We ran transition-state theory on r²SCAN+rVV10 on the reaction O-H* + HfCp(NMe2)3 → O-Hf(C5H5)(NMe2)2* + HNMe2 (HfCp(NMe2)3 = (cyclopentadienyl)tris(dimethylamido)hafnium) at a full inhibitor layer of butyl(dimethylamino)dimethylsilane (bound by SiMe2(nBu)(NMe2) + H* → SiC6H15* + C2H7N; 2.1 per nm²) on amorphous SiO2 with 4.1 OH per 100 Å² of surface (1.45 nm² cell, gas at 10 Pa) (remark: not checked against measurements; an unconfirmed saddle; one patch of a glass that a learned potential made; the slab has a lower form; with estimated vibrations) and found that its Arrhenius activation energy of the reaction from the adsorbed state at 250 °C is 0.93 eV, its log10(A / s⁻¹) for the reaction from the adsorbed state at 250 °C is 10.9, its log10 of the rate constant from the adsorbed state in s⁻¹ at 250 °C is 2.0 and its log10 of the reactive sticking probability at 250 °C is -10.9.